amorphous Ge29Te41S23Se7 / r2SCAN meta-GGA (remark: a learned potential made the glass) / εs: 16.0